Relaxed structures from a DFT study of Cu on Si's site at the C core of the basal 90° Shockley partial in SiC (P63mc)

They can include metastable forms and reference structures, such as a clean host or a free molecule. Learned potentials proposed many of the starting structures, and made any amorphous part.

The defect in the dipole's cell (C448CuSi447, charge -2, net moment 1 μB), relaxed in r2SCAN:
896
Lattice="19.5304 -20.1947 -1.4829 17.7455 20.1947 1.5496 0 0 12.3107" pbc="T T T"
C 7.013 -2.981 -0.073
Si 5.341 -2.251 -0.094
C 19.104 -17.97 -0.033
Si 20.907 -17.347 -0.032
C 20.985 -15.452 -0.009
C 15.69 -15.425 -0.014
Si 17.465 -14.802 -0.008
Si 22.782 -14.83 -0.001
C 17.499 -12.909 0.013
C 22.816 -12.921 0.024
Si 15.737 -12.276 0.014
Si 21.044 -12.288 0.021
Si 26.392 -12.313 0.046
C 10.428 -10.42 0.024
C 15.736 -10.398 0.032
C 21.052 -10.391 0.04
Si 13.961 -9.777 0.033
Si 19.272 -9.76 0.04
Si 24.62 -9.747 0.049
C 8.647 -7.957 0.008
Si 10.42 -7.354 0.04
C 31.813 -5.313 0.028
Si 6.94 -4.85 -0.026
Si 28.179 -4.573 0.036
C 33.735 -2.81 -0.006
C 28.169 -2.599 0.001
Si 31.968 -2.149 -0.022
C 26.398 -10.391 0.052
C 13.94 -7.902 0.052
C 19.25 -7.864 0.059
C 24.615 -7.828 0.064
C 29.973 -7.819 0.051
Si 15.694 -7.258 0.058
Si 21.021 -7.231 0.065
Si 26.399 -7.176 0.066
C 10.411 -5.513 0.064
C 15.646 -5.383 0.08
C 20.968 -5.34 0.085
C 26.383 -5.253 0.08
Si 12.136 -4.813 0.083
Si 17.389 -4.727 0.087
Si 22.736 -4.693 0.093
C 12.086 -2.944 0.125
C 17.284 -2.839 0.107
C 22.621 -2.799 0.123
Si 15.482 -2.218 0.12
Si 20.791 -2.187 0.116
Si 26.224 -2.075 0.131
C 15.29 -0.336 0.125
C 20.58 -0.304 0.134
Si 18.768 0.32 0.123
Si 10.324 -2.393 0.167
Si 13.443 0.264 0.193
Si 24.046 0.368 0.193
C 25.842 -0.22 0.299
C 9.855 -0.59 0.418
C 8.356 -0.565 1.109
C 29.621 -0.194 1.303
C 2.933 -0.319 1.416
Si 4.775 0.289 1.377
Si 31.412 0.386 1.425
C 4.942 2.183 1.435
Si 6.796 2.756 1.447
Si 18.248 -17.334 1.508
C 23.659 -15.472 1.534
C 18.329 -15.442 1.528
Si 14.834 -14.777 1.528
Si 20.114 -14.814 1.533
C 14.857 -12.896 1.549
Si 7.769 -7.349 1.541
C 7.781 -5.5 1.525
C 4.437 -2.878 1.454
C 30.999 -2.757 1.53
Si 7.905 -2.388 1.453
Si 2.718 -2.213 1.455
Si 34.671 -2.185 1.526
Si 29.209 -2.05 1.5
C 34.88 -0.291 1.489
Si 36.687 0.333 1.502
C 31.587 2.274 1.498
Si 33.362 2.881 1.512
Si 28.166 3.02 1.525
C 6.824 4.676 1.498
C 28.179 4.867 1.54
Si 29.949 5.45 1.538
C 12.207 9.786 1.549
Si 10.43 10.441 1.543
C 15.8 12.312 1.53
C 21.1 12.281 1.536
Si 17.585 12.932 1.528
Si 22.873 12.887 1.538
Si 12.242 12.977 1.528
C 17.644 14.825 1.508
C 22.909 14.761 1.516
Si 14.1 15.486 1.504
Si 19.437 15.452 1.504
C 19.553 17.348 1.474
Si 17.813 17.996 1.473
C 20.152 -12.914 1.555
C 25.49 -12.943 1.578
Si 13.092 -12.272 1.551
Si 18.384 -12.283 1.556
Si 23.716 -12.297 1.568
C 13.088 -10.408 1.568
C 18.388 -10.395 1.575
C 23.725 -10.388 1.583
Si 11.312 -9.806 1.566
Si 16.613 -9.764 1.576
Si 21.943 -9.755 1.583
Si 27.292 -9.745 1.594
C 11.301 -7.949 1.578
C 16.588 -7.878 1.595
C 21.927 -7.85 1.6
C 27.296 -7.814 1.601
Si 13.05 -7.291 1.594
Si 18.349 -7.242 1.601
Si 23.706 -7.209 1.606
Si 29.08 -7.168 1.589
C 13.016 -5.423 1.621
C 18.295 -5.357 1.622
C 23.665 -5.309 1.626
C 29.092 -5.232 1.577
Si 9.545 -4.907 1.607
Si 14.754 -4.755 1.626
Si 20.051 -4.713 1.629
Si 30.925 -4.658 1.564
Si 25.444 -4.645 1.63
C 10.484 2.234 1.597
C 15.936 2.2 1.642
C 21.249 2.228 1.643
C 26.431 2.388 1.637
Si 12.254 2.755 1.623
Si 17.692 2.833 1.635
Si 22.985 2.875 1.643
C 12.25 4.693 1.595
C 17.614 4.725 1.607
C 22.921 4.759 1.609
Si 8.635 5.293 1.562
Si 14.015 5.335 1.598
Si 19.375 5.362 1.605
Si 24.663 5.429 1.595
C 8.635 7.233 1.554
C 13.997 7.25 1.576
C 19.339 7.256 1.582
C 24.643 7.297 1.578
C 29.954 7.318 1.559
Si 12.205 7.866 1.567
Si 17.557 7.878 1.577
Si 22.868 7.892 1.579
Si 28.18 7.921 1.563
C 17.55 9.771 1.557
C 22.856 9.763 1.564
Si 15.776 10.408 1.55
Si 21.088 10.396 1.557
Si 26.397 10.379 1.567
C 9.562 -3.089 1.673
C 14.668 -2.885 1.653
C 19.936 -2.822 1.652
C 25.351 -2.745 1.667
Si 12.881 -2.254 1.671
Si 18.122 -2.202 1.651
Si 23.485 -2.157 1.667
C 12.709 -0.44 1.704
C 17.927 -0.318 1.663
C 23.22 -0.279 1.718
Si 16.101 0.303 1.672
Si 21.417 0.337 1.678
Si 26.623 0.543 1.881
Cu 10.767 0.204 1.968
Si 7.564 0.196 2.775
Si 28.832 0.548 2.807
C 5.627 -0.364 2.881
C 19.104 -17.97 3.044
Si 20.907 -17.348 3.045
Si 6.937 -4.854 3.049
C 7.01 -2.988 3.002
Si 5.341 -2.25 2.98
C 32.238 -0.262 2.978
Si 2.079 0.319 2.962
Si 34.038 0.349 3.023
C 7.696 2.099 2.978
C 2.243 2.212 2.985
C 34.206 2.239 3.048
C 29.009 2.394 3.042
Si 4.066 2.821 2.981
Si 30.768 2.943 3.044
Si 5.939 5.328 3.037
C 14.976 14.843 3.046
C 20.289 14.806 3.048
Si 22.074 15.423 3.046
Si 16.78 15.466 3.042
C 16.895 17.364 3.017
C 20.985 -15.452 3.068
C 15.69 -15.426 3.063
Si 17.464 -14.802 3.07
Si 22.782 -14.83 3.075
C 17.499 -12.909 3.091
C 22.815 -12.921 3.101
Si 15.737 -12.275 3.092
Si 21.044 -12.288 3.099
Si 26.391 -12.313 3.125
C 10.428 -10.42 3.102
C 15.735 -10.398 3.11
C 21.052 -10.391 3.117
C 26.398 -10.391 3.129
Si 13.961 -9.777 3.111
Si 19.272 -9.76 3.118
Si 24.62 -9.747 3.127
C 8.647 -7.957 3.086
C 13.94 -7.902 3.129
C 19.25 -7.864 3.137
C 24.615 -7.828 3.142
C 29.973 -7.819 3.129
Si 10.419 -7.353 3.117
Si 15.694 -7.258 3.138
Si 21.021 -7.23 3.142
Si 26.399 -7.176 3.143
C 10.408 -5.514 3.142
C 31.813 -5.313 3.105
Si 28.179 -4.573 3.113
C 33.736 -2.81 3.071
C 28.169 -2.599 3.079
Si 31.969 -2.149 3.055
Si 9.569 2.679 3.098
C 9.521 4.651 3.126
C 14.935 4.711 3.143
C 20.275 4.736 3.149
C 25.546 4.829 3.135
C 30.813 4.815 3.072
Si 11.317 5.295 3.121
Si 16.703 5.349 3.141
Si 22.028 5.379 3.144
Si 27.3 5.465 3.09
C 11.311 7.23 3.108
C 16.672 7.252 3.119
C 21.995 7.265 3.121
C 27.295 7.323 3.1
Si 9.531 7.867 3.094
Si 14.884 7.874 3.112
Si 20.218 7.881 3.118
Si 25.519 7.911 3.113
C 9.537 9.797 3.083
C 14.883 9.777 3.093
C 20.207 9.765 3.099
C 25.51 9.768 3.107
Si 13.105 10.419 3.086
Si 18.437 10.403 3.092
Si 23.738 10.385 3.1
C 13.127 12.333 3.07
C 18.457 12.299 3.071
C 23.739 12.255 3.082
Si 14.92 12.946 3.066
Si 20.235 12.918 3.07
C 15.645 -5.382 3.163
C 20.968 -5.339 3.163
C 26.383 -5.253 3.157
Si 12.124 -4.795 3.16
Si 17.388 -4.726 3.166
Si 22.735 -4.693 3.171
C 12.064 -2.918 3.203
C 17.279 -2.837 3.189
C 22.621 -2.799 3.201
Si 10.294 -2.329 3.239
Si 15.474 -2.215 3.192
Si 20.79 -2.187 3.194
Si 26.224 -2.075 3.209
C 15.267 -0.333 3.224
C 20.578 -0.304 3.213
Si 13.394 0.267 3.225
Si 18.766 0.321 3.201
C 13.232 2.17 3.179
C 18.604 2.214 3.178
C 23.867 2.259 3.188
Si 14.998 2.809 3.171
Si 20.352 2.849 3.176
Si 25.569 2.969 3.174
Si 24.046 0.368 3.27
C 25.842 -0.22 3.376
C 9.754 -0.607 3.666
C 8.244 -0.591 4.265
C 29.622 -0.194 4.381
Si 4.771 0.285 4.445
C 4.436 -2.88 4.532
Si 7.872 -2.414 4.55
Si 2.717 -2.214 4.532
C 2.93 -0.32 4.493
Si 31.412 0.386 4.503
C 4.942 2.18 4.512
Si 6.794 2.757 4.518
C 18.007 19.891 4.523
Si 18.248 -17.334 4.585
C 23.658 -15.472 4.611
C 18.329 -15.442 4.605
Si 14.834 -14.777 4.606
Si 20.113 -14.814 4.61
C 14.857 -12.896 4.627
C 20.151 -12.914 4.633
Si 13.091 -12.271 4.629
Si 18.384 -12.283 4.633
Si 23.715 -12.297 4.645
C 13.087 -10.408 4.645
Si 11.312 -9.805 4.644
Si 7.765 -7.353 4.619
C 7.772 -5.507 4.605
Si 30.925 -4.658 4.641
C 30.999 -2.757 4.608
Si 34.671 -2.185 4.604
Si 29.209 -2.05 4.577
C 34.88 -0.291 4.567
Si 36.687 0.332 4.579
C 31.587 2.274 4.575
Si 33.362 2.881 4.589
Si 28.166 3.02 4.602
C 6.822 4.676 4.575
C 28.179 4.867 4.618
Si 8.631 5.292 4.636
Si 29.949 5.45 4.616
C 8.634 7.232 4.636
C 29.954 7.318 4.636
Si 12.203 7.864 4.643
Si 28.18 7.921 4.64
C 12.207 9.784 4.627
C 17.55 9.771 4.634
C 22.855 9.762 4.641
Si 10.43 10.441 4.62
Si 15.776 10.408 4.628
Si 21.088 10.395 4.634
Si 26.397 10.379 4.645
C 15.8 12.312 4.608
C 21.099 12.28 4.613
Si 17.585 12.932 4.606
Si 22.872 12.886 4.616
Si 12.242 12.977 4.606
C 17.644 14.824 4.585
C 22.907 14.759 4.593
Si 14.1 15.486 4.581
Si 19.438 15.452 4.581
C 19.554 17.348 4.551
Si 17.814 17.996 4.55
C 25.488 -12.943 4.655
C 18.388 -10.395 4.652
C 23.725 -10.388 4.661
Si 16.613 -9.764 4.653
Si 21.943 -9.755 4.66
Si 27.292 -9.745 4.671
C 11.301 -7.948 4.656
C 16.588 -7.878 4.673
C 21.928 -7.85 4.678
C 27.296 -7.814 4.678
Si 13.049 -7.289 4.668
Si 18.35 -7.242 4.679
Si 23.706 -7.209 4.684
Si 29.08 -7.168 4.667
C 13.013 -5.42 4.693
C 18.295 -5.356 4.7
C 23.665 -5.309 4.703
C 29.092 -5.232 4.654
Si 9.537 -4.916 4.683
Si 14.744 -4.746 4.701
Si 20.051 -4.713 4.706
Si 25.444 -4.644 4.707
C 9.541 -3.107 4.748
C 14.644 -2.858 4.731
C 19.935 -2.821 4.73
C 25.352 -2.745 4.745
Si 12.849 -2.247 4.743
Si 18.121 -2.2 4.728
Si 23.485 -2.157 4.744
C 17.925 -0.316 4.744
Si 16.1 0.307 4.747
C 10.512 2.103 4.724
C 15.934 2.203 4.719
C 21.249 2.228 4.72
C 26.431 2.388 4.715
Si 12.296 2.764 4.706
Si 17.692 2.834 4.711
Si 22.985 2.875 4.721
C 12.237 4.678 4.674
C 17.614 4.726 4.685
C 22.921 4.759 4.687
Si 14.015 5.329 4.673
Si 19.376 5.362 4.682
Si 24.663 5.429 4.673
C 13.993 7.243 4.653
C 19.339 7.256 4.66
C 24.643 7.297 4.655
Si 17.557 7.877 4.654
Si 22.868 7.892 4.656
C 12.565 -0.372 4.817
C 23.22 -0.279 4.796
Si 21.417 0.337 4.756
Si 10.678 0.193 4.945
Si 26.624 0.543 4.958
Si 7.476 0.188 5.849
Si 28.832 0.548 5.884
C 5.602 -0.366 5.972
Si 2.077 0.319 6.04
C 19.104 -17.97 6.122
Si 20.906 -17.348 6.123
C 20.984 -15.452 6.146
C 15.69 -15.425 6.141
Si 17.465 -14.802 6.147
Si 6.932 -4.861 6.133
C 6.995 -3 6.097
C 33.736 -2.81 6.149
Si 5.329 -2.258 6.064
Si 31.969 -2.149 6.133
C 32.238 -0.262 6.055
Si 34.038 0.349 6.1
C 7.683 2.1 6.056
C 2.242 2.212 6.062
C 34.206 2.239 6.126
C 29.009 2.394 6.119
Si 4.064 2.821 6.057
Si 30.768 2.943 6.122
C 30.813 4.815 6.15
Si 5.936 5.329 6.112
C 13.127 12.333 6.147
C 18.457 12.299 6.149
Si 14.92 12.946 6.143
Si 20.235 12.917 6.148
C 14.976 14.843 6.124
C 20.288 14.805 6.126
Si 22.073 15.421 6.123
Si 16.78 15.466 6.12
C 16.895 17.363 6.094
Si 22.78 -14.83 6.153
C 17.499 -12.909 6.168
C 22.814 -12.921 6.178
Si 15.736 -12.276 6.169
Si 21.043 -12.287 6.176
Si 26.39 -12.314 6.201
C 10.428 -10.42 6.18
C 15.735 -10.398 6.188
C 21.052 -10.391 6.195
C 26.399 -10.392 6.207
Si 13.961 -9.776 6.187
Si 19.272 -9.76 6.195
Si 24.62 -9.747 6.204
C 8.647 -7.957 6.164
C 13.939 -7.9 6.205
C 19.25 -7.864 6.214
C 24.615 -7.828 6.219
C 29.974 -7.819 6.206
Si 10.42 -7.355 6.195
Si 15.693 -7.255 6.213
Si 21.021 -7.23 6.22
Si 26.399 -7.176 6.221
C 10.411 -5.514 6.22
C 15.642 -5.375 6.236
C 20.968 -5.339 6.241
C 26.383 -5.253 6.235
C 31.813 -5.313 6.183
Si 12.131 -4.807 6.236
Si 17.387 -4.725 6.242
Si 22.736 -4.692 6.249
Si 28.179 -4.573 6.191
C 28.17 -2.599 6.156
Si 9.549 2.689 6.21
C 9.525 4.634 6.196
C 14.935 4.712 6.221
C 20.276 4.736 6.226
C 25.546 4.829 6.213
Si 11.319 5.294 6.203
Si 16.705 5.351 6.218
Si 22.029 5.38 6.221
Si 27.3 5.465 6.168
C 11.31 7.226 6.185
C 16.671 7.252 6.196
C 21.996 7.265 6.199
C 27.295 7.323 6.177
Si 9.53 7.868 6.171
Si 14.882 7.871 6.189
Si 20.218 7.881 6.195
Si 25.519 7.911 6.19
C 9.538 9.796 6.161
C 14.882 9.775 6.17
C 20.207 9.765 6.176
C 25.51 9.768 6.185
Si 13.105 10.418 6.163
Si 18.437 10.402 6.17
Si 23.736 10.383 6.177
C 23.736 12.252 6.16
C 12.072 -2.925 6.281
C 17.274 -2.835 6.265
C 22.621 -2.799 6.278
Si 10.3 -2.39 6.301
Si 15.47 -2.215 6.27
Si 20.79 -2.187 6.271
Si 26.225 -2.075 6.286
C 15.251 -0.332 6.297
C 20.579 -0.304 6.291
Si 13.411 0.281 6.33
Si 18.767 0.322 6.278
Si 24.047 0.369 6.348
C 13.243 2.175 6.267
C 18.605 2.215 6.255
C 23.868 2.259 6.266
Si 15.012 2.815 6.252
Si 20.353 2.849 6.254
Si 25.57 2.969 6.251
C 25.843 -0.22 6.454
C 9.873 -0.562 6.642
C 8.289 -0.558 7.293
C 29.622 -0.194 7.458
Si 4.757 0.289 7.531
C 4.43 -2.88 7.615
Si 7.886 -2.394 7.613
Si 2.712 -2.215 7.613
C 2.924 -0.32 7.575
C 34.88 -0.291 7.645
Si 31.412 0.386 7.58
C 4.938 2.183 7.591
Si 6.786 2.764 7.599
C 19.553 17.348 7.629
Si 17.813 17.995 7.628
C 18.006 19.891 7.601
Si 18.248 -17.334 7.663
C 23.657 -15.471 7.689
C 18.329 -15.442 7.683
Si 14.834 -14.777 7.683
Si 20.113 -14.814 7.688
C 14.857 -12.896 7.705
C 20.151 -12.913 7.711
C 25.487 -12.941 7.732
Si 13.092 -12.272 7.706
Si 18.384 -12.283 7.711
Si 23.714 -12.296 7.723
C 13.088 -10.408 7.722
C 18.388 -10.395 7.73
C 23.725 -10.387 7.739
Si 11.313 -9.807 7.722
Si 16.612 -9.763 7.73
Si 21.942 -9.755 7.738
Si 27.292 -9.744 7.749
C 11.302 -7.95 7.733
C 16.587 -7.876 7.749
Si 7.768 -7.352 7.697
Si 13.051 -7.292 7.746
Si 29.08 -7.168 7.744
C 7.779 -5.502 7.684
C 29.092 -5.232 7.732
Si 30.925 -4.658 7.719
C 30.999 -2.757 7.685
Si 34.671 -2.185 7.681
Si 29.209 -2.05 7.655
Si 36.686 0.333 7.658
C 31.587 2.274 7.653
Si 33.362 2.881 7.667
Si 28.166 3.02 7.68
C 6.82 4.679 7.652
C 28.179 4.867 7.696
Si 8.63 5.288 7.715
Si 29.949 5.45 7.694
C 8.636 7.227 7.709
C 13.992 7.242 7.731
C 19.339 7.257 7.738
C 24.643 7.298 7.733
C 29.954 7.318 7.714
Si 12.202 7.864 7.722
Si 17.557 7.878 7.732
Si 22.868 7.892 7.735
Si 28.179 7.921 7.718
C 12.207 9.783 7.704
C 17.55 9.771 7.712
C 22.855 9.762 7.719
Si 10.43 10.442 7.698
Si 15.776 10.407 7.705
Si 21.088 10.394 7.712
Si 26.397 10.379 7.722
C 15.8 12.311 7.686
C 21.097 12.279 7.692
Si 17.585 12.931 7.684
Si 22.87 12.884 7.693
Si 12.243 12.977 7.683
C 17.644 14.824 7.663
C 22.903 14.755 7.672
Si 14.1 15.487 7.659
Si 19.437 15.451 7.659
C 21.928 -7.85 7.756
C 27.296 -7.814 7.756
Si 18.349 -7.241 7.756
Si 23.706 -7.209 7.761
C 13.016 -5.423 7.771
C 18.294 -5.355 7.777
C 23.665 -5.309 7.781
Si 9.542 -4.912 7.759
Si 14.747 -4.747 7.78
Si 20.051 -4.713 7.783
Si 25.445 -4.645 7.785
C 9.555 -3.086 7.826
C 14.647 -2.858 7.81
C 19.934 -2.821 7.806
C 25.352 -2.745 7.822
Si 12.856 -2.253 7.829
Si 18.12 -2.2 7.805
Si 23.486 -2.157 7.822
C 17.921 -0.316 7.817
Si 16.098 0.308 7.827
Si 21.419 0.338 7.832
C 10.509 2.093 7.806
C 15.938 2.203 7.797
C 21.25 2.229 7.797
C 26.431 2.388 7.792
Si 12.301 2.767 7.796
Si 17.696 2.835 7.79
Si 22.986 2.875 7.798
C 12.236 4.677 7.754
C 17.615 4.726 7.763
C 22.922 4.759 7.764
Si 14.017 5.329 7.754
Si 19.376 5.363 7.76
Si 24.663 5.429 7.751
C 12.577 -0.372 7.908
C 23.222 -0.279 7.873
Si 26.624 0.543 8.036
Si 10.699 0.189 8.064
Si 7.495 0.204 8.919
C 5.614 -0.362 9.043
Si 28.832 0.548 8.962
Si 5.335 -2.255 9.14
C 32.237 -0.262 9.133
Si 2.076 0.32 9.121
C 7.685 2.107 9.131
C 2.241 2.213 9.141
Si 4.061 2.823 9.137
C 19.104 -17.97 9.2
Si 20.906 -17.347 9.201
C 20.985 -15.451 9.224
C 15.69 -15.425 9.219
Si 17.465 -14.802 9.225
Si 22.781 -14.829 9.232
C 17.499 -12.909 9.246
Si 15.737 -12.276 9.247
C 8.648 -7.957 9.242
Si 6.937 -4.853 9.208
C 7.008 -2.985 9.164
C 33.736 -2.81 9.227
C 28.17 -2.599 9.234
Si 31.968 -2.149 9.211
Si 34.037 0.349 9.178
C 34.206 2.239 9.204
C 29.009 2.394 9.197
Si 30.768 2.943 9.2
C 30.813 4.815 9.227
Si 5.934 5.331 9.192
Si 27.3 5.465 9.246
Si 9.53 7.871 9.247
C 9.538 9.798 9.236
C 14.882 9.775 9.247
Si 13.105 10.418 9.241
Si 18.437 10.402 9.248
C 13.127 12.333 9.225
C 18.457 12.299 9.226
C 23.738 12.254 9.238
Si 14.92 12.946 9.221
Si 20.234 12.917 9.226
C 14.976 14.843 9.201
C 20.287 14.805 9.204
Si 22.071 15.42 9.202
Si 16.78 15.466 9.198
C 16.895 17.363 9.173
C 22.815 -12.921 9.257
Si 21.044 -12.287 9.254
Si 26.389 -12.31 9.278
C 10.429 -10.42 9.257
C 15.735 -10.398 9.265
C 21.052 -10.391 9.272
C 26.397 -10.389 9.284
Si 13.962 -9.777 9.265
Si 19.272 -9.76 9.273
Si 24.619 -9.746 9.282
C 13.94 -7.902 9.283
C 19.25 -7.864 9.291
C 24.615 -7.828 9.297
C 29.973 -7.819 9.284
Si 10.42 -7.355 9.271
Si 15.694 -7.256 9.291
Si 21.021 -7.23 9.297
Si 26.399 -7.176 9.299
C 10.412 -5.513 9.295
C 15.643 -5.376 9.314
C 20.968 -5.339 9.318
C 26.383 -5.253 9.313
C 31.813 -5.313 9.26
Si 12.136 -4.812 9.316
Si 17.388 -4.726 9.32
Si 22.736 -4.692 9.326
Si 28.179 -4.573 9.269
C 17.277 -2.835 9.342
Si 20.791 -2.187 9.348
C 13.245 2.174 9.347
C 18.607 2.215 9.332
C 23.867 2.259 9.344
Si 9.552 2.693 9.303
Si 15.014 2.815 9.333
Si 20.354 2.85 9.331
Si 25.569 2.969 9.329
C 9.526 4.636 9.271
C 14.936 4.712 9.299
C 20.276 4.737 9.304
C 25.546 4.829 9.291
Si 11.32 5.296 9.286
Si 16.706 5.351 9.297
Si 22.029 5.38 9.299
C 11.31 7.227 9.263
C 16.671 7.253 9.274
C 21.996 7.265 9.277
C 27.295 7.323 9.255
Si 14.883 7.872 9.268
Si 20.218 7.881 9.273
Si 25.519 7.911 9.268
C 20.207 9.765 9.254
C 25.51 9.768 9.263
Si 23.737 10.384 9.255
C 12.083 -2.932 9.361
C 22.622 -2.799 9.355
Si 10.317 -2.397 9.397
Si 15.474 -2.216 9.352
Si 26.225 -2.075 9.364
C 15.258 -0.333 9.375
C 20.581 -0.304 9.365
Si 13.419 0.278 9.427
Si 18.772 0.322 9.353
Si 24.047 0.369 9.426
C 25.842 -0.22 9.532
C 9.901 -0.563 9.714
C 8.309 -0.559 10.348
C 29.621 -0.194 10.536
Si 4.77 0.291 10.611
Si 18.248 -17.333 10.741
C 4.436 -2.877 10.69
Si 7.898 -2.39 10.688
Si 2.716 -2.213 10.69
Si 29.209 -2.05 10.733
C 2.932 -0.319 10.651
C 34.879 -0.291 10.723
Si 36.686 0.333 10.736
Si 31.412 0.386 10.658
C 4.939 2.185 10.668
C 31.587 2.274 10.731
Si 6.788 2.767 10.681
Si 33.362 2.881 10.745
C 6.82 4.683 10.728
C 17.644 14.824 10.741
C 22.907 14.76 10.75
Si 14.1 15.487 10.737
Si 19.436 15.452 10.738
C 19.552 17.348 10.709
Si 17.812 17.996 10.707
C 18.005 19.891 10.68
C 23.659 -15.471 10.767
C 18.329 -15.442 10.761
Si 14.834 -14.777 10.761
Si 20.114 -14.813 10.766
C 14.857 -12.896 10.782
C 20.152 -12.914 10.789
C 25.489 -12.942 10.811
Si 13.092 -12.271 10.784
Si 18.384 -12.283 10.789
Si 23.716 -12.296 10.801
C 13.088 -10.408 10.8
C 18.388 -10.395 10.807
C 23.725 -10.388 10.816
Si 11.312 -9.806 10.799
Si 16.613 -9.764 10.808
Si 21.943 -9.755 10.816
Si 27.291 -9.744 10.827
C 11.301 -7.949 10.811
C 16.588 -7.878 10.826
C 21.927 -7.85 10.833
C 27.296 -7.813 10.834
Si 7.768 -7.351 10.775
Si 13.052 -7.295 10.825
Si 18.35 -7.242 10.833
Si 23.706 -7.209 10.839
Si 29.08 -7.168 10.822
C 7.779 -5.501 10.76
C 13.018 -5.428 10.849
C 29.092 -5.232 10.81
Si 9.543 -4.917 10.836
Si 30.925 -4.658 10.797
C 30.999 -2.757 10.763
Si 34.671 -2.185 10.759
Si 28.166 3.02 10.758
C 12.238 4.679 10.832
C 17.616 4.727 10.84
C 22.921 4.759 10.842
C 28.179 4.867 10.773
Si 8.628 5.304 10.79
Si 14.017 5.33 10.834
Si 19.377 5.363 10.838
Si 24.663 5.429 10.828
Si 29.949 5.45 10.772
C 8.633 7.238 10.781
C 13.993 7.244 10.809
C 19.34 7.257 10.815
C 24.643 7.298 10.811
C 29.954 7.318 10.792
Si 12.203 7.867 10.801
Si 17.557 7.878 10.81
Si 22.868 7.892 10.812
Si 28.18 7.92 10.796
C 12.207 9.785 10.782
C 17.55 9.771 10.79
C 22.856 9.763 10.797
Si 10.43 10.442 10.776
Si 15.776 10.408 10.783
Si 21.088 10.395 10.79
Si 26.397 10.379 10.8
C 15.8 12.312 10.763
C 21.099 12.281 10.769
Si 17.585 12.932 10.762
Si 22.872 12.886 10.771
Si 12.242 12.977 10.761
C 18.295 -5.357 10.854
C 23.665 -5.309 10.859
Si 14.748 -4.749 10.859
Si 20.052 -4.713 10.861
Si 25.444 -4.644 10.863
C 9.559 -3.098 10.899
C 14.653 -2.862 10.888
C 19.937 -2.822 10.883
C 25.352 -2.745 10.9
Si 12.862 -2.254 10.915
Si 18.124 -2.201 10.882
Si 23.485 -2.157 10.899
C 17.934 -0.317 10.889
Si 16.116 0.307 10.902
Si 21.417 0.337 10.91
C 10.508 2.102 10.881
C 15.941 2.203 10.874
C 21.25 2.228 10.876
C 26.431 2.388 10.87
Si 12.3 2.765 10.882
Si 17.697 2.835 10.868
Si 22.985 2.875 10.876
C 12.583 -0.376 10.987
C 23.22 -0.279 10.95
Si 26.623 0.543 11.114
Si 10.698 0.199 11.183
Si 7.526 0.212 11.999
Si 28.832 0.548 12.04
C 5.629 -0.36 12.121
C 32.237 -0.262 12.211
Si 2.079 0.32 12.198
C 7.692 2.115 12.205
C 2.242 2.213 12.218
Si 4.064 2.823 12.216
Si 34.037 0.349 12.256
C 34.206 2.239 12.282
C 29.009 2.394 12.275
Si 30.768 2.943 12.277
C 9.518 4.671 12.33
C 30.813 4.815 12.305
Si 5.938 5.329 12.271
Si 27.3 5.465 12.323
C 11.312 7.234 12.339
C 27.295 7.323 12.333
Si 9.531 7.869 12.325
Si 14.884 7.874 12.346
Si 25.519 7.911 12.346
C 9.537 9.798 12.315
C 14.883 9.777 12.324
C 20.207 9.766 12.332
C 25.51 9.769 12.34
Si 13.105 10.419 12.319
Si 18.437 10.403 12.325
Si 23.737 10.384 12.333
C 13.127 12.333 12.302
C 18.457 12.299 12.304
C 23.738 12.255 12.315
Si 14.92 12.946 12.299
Si 20.235 12.918 12.304
C 14.976 14.843 12.279
C 20.289 14.806 12.281
Si 22.074 15.423 12.28
Si 16.78 15.466 12.276
C 16.894 17.364 12.251
C 13.248 2.168 12.42
C 18.605 2.214 12.411
C 23.867 2.259 12.422
Si 9.565 2.731 12.387
Si 15.007 2.813 12.41
Si 20.353 2.849 12.409
Si 25.569 2.969 12.407
C 14.937 4.713 12.376
C 20.276 4.736 12.382
C 25.546 4.829 12.368
Si 11.32 5.303 12.365
Si 16.705 5.351 12.374
Si 22.028 5.38 12.377
C 16.673 7.253 12.351
C 21.996 7.265 12.354
Si 20.218 7.882 12.351
C 18.006 19.892 13.757
